{"compound": "Y2Te4O11", "space_group": "C2/c, monoclinic", "method": "r2SCAN", "polaronic electron mass [m_e]": 5.8, "hole-polaron mass m_pol [m_e]": 7.4}